[PBEsol] Ca2ZnTe2S in Immm: compression modulus = 47 GPa